Computed values

Crystal  Symmetry  System  Method  Remark  Result
Ga2Al  P4/mmm  neutral Al interstitial, 54-atom cell  GAM  -  density of electronic states g(E) within roughly 0.4 eV on either side of the Fermi level 0.377 states/eV per atom
triclinic indium gallium telluride InGaTe3  P1  V_Te^× (next to 2 Ga and 1 In), 30-atom cell, from the pure elements  HSE06  doubtful: it includes the strain energy of another functional's geometry  formation energy E_f 2.48 eV
trigonal BaCa2MgSi2O8  P-3  Ag_Ca, 1 in 6  r2SCAN0  -  theoretical maximum gap around the Fermi energy 5.034 eV; theoretical energy gap between occupied and unoccupied states 2.027 eV; net spin magnetisation per cell 1 Bohr magnetons; maximum spin magnetic moment on a single atom 0.538 Bohr magnetons
Cu2HgSiS4  Pmn21  -  evGW0@r2SCAN  -  theoretical maximum gap around the Fermi energy 1.032 eV; theoretical energy gap between occupied and unoccupied states 1.032 eV
monoclinic lithium calcium bromide Li2CaBr4  C2/m  (010) facet, 8.5 Å film  PET-MAD-S 1.6+D3(BJ) (machine-learned potential)  -  specific surface energy 0.39 J m-2
hexagonal Ba-Pt-In compound BaPt4In6  P-6m2  -  TM  -  density of electronic states g(E) within roughly 0.4 eV on either side of the Fermi level 0.359 states/eV per atom
monoclinic AgBrCl  Cm  free-standing 2D crystal, 1 layer  LDA  -  density of electronic states g(E) within roughly 0.2 eV on either side of the Fermi level 0.983 states/eV per atom
monoclinic SnGe6Se3Te4  Cm  In_Sn, 1 in 4  PBEsol  -  lattice parameter a 7.254 Å; b lattice parameter 4.084 Å; unit-cell edge length c 23.65 Å; mean dopant–neighbour distance over the 6 closest atoms 3.030 Å; ΔV/V (per-atom volumes) -0.460 %
tetragonal HfZrCN  P4mm  N_C^× (next to 4 Hf and 2 Zr), 48-atom cell, from the pure elements  PBEsol  -  formation energy E_f -1.95 eV
orthorhombic scandium silver titanium sulfide ScAgTiS4  Imma  Sb_Ti, 1 in 4  AM05  -  ΔE_sub 3.51 eV
orthorhombic Co-Ga compound CoGa2  Cmcm  (001) facet, 17.2 Å film  r2SCAN  -  workfunction 4.28 eV
orthorhombic WMo3S2Te6  Pmm2  S_Te^× (site 1 of 3), 24-atom cell  r2SCAN  -  theoretical maximum gap around the Fermi energy 0.637 eV; theoretical energy gap between occupied and unoccupied states 0.637 eV
tetragonal Y-Zr-Ga compound YZr2Ga9  P4/mmm  -  HSE06  doubtful  density of electronic states g(E) within roughly 0.4 eV on either side of the Fermi level 0.331 states/eV per atom
orthorhombic titanium vanadium carbide TiV2C2  Immm  (010) facet, 8.0 Å film  r2SCAN  -  specific surface energy 2.34 J m-2
rhombohedral InAl3P2As2  R3m  (11-20) facet, 4.0 Å film  HSE06  -  theoretical E_gap 2.73 eV
Sr2PdGe2  C2/m  -  SevenNet-l3i5 (machine-learned potential)  without LO-TO splitting  ω_max(Γ) 222 cm-1
tetragonal Mg-Rh-Pt compound MgRh2Pt  P4/mmm  Pd_Rh, 1 in 16  HSE06  -  ΔE_sub -0.24 eV
triclinic Au-Ag-In compound AuAg2In4  P-1  -  HSE06  -  theoretical E_gap 0.00 eV
tetragonal V-Mo-Pt compound VMoPt14  P4/mmm  -  HSE06  -  density of electronic states g(E) within roughly 0.4 eV on either side of the Fermi level 0.700 states/eV per atom; spin polarization near EF 7.88 %; maximum spin magnetic moment on a single atom 1.899 Bohr magnetons
tetragonal B4CO4  I-4  (110) facet, 12.1 Å film  r2SCAN+D4  -  E_vac − E_CBM 2.46 eV
Rb2LiRhH6  P-3m1  (11-20) surface, 11.8 Å film  HSE06  -  film thickness t from the outermost nuclear positions 10.93 Å; shortest interatomic distance 1.634 Å
orthorhombic GaAlNP  Pmc2_1  (110) facet, 15.2 Å film  HISS  -  theoretical E_gap 2.24 eV
trigonal Sr-Pt-Au compound Sr6Pt2Au  P-31m  (11-20) facet, 11.1 Å film  r2SCAN  doubtful  density of electronic states g(E) within roughly 0.2 eV on either side of the Fermi level 0.504 states/eV per atom
A15 V3Pt  Pm-3n  Sb substituting for Pt, 1 in 8  r2SCAN  -  lattice parameter a 4.799 Å; mean dopant–neighbour distance over the 12 closest atoms 2.712 Å; ΔV/V (per-atom volumes) 0.991 %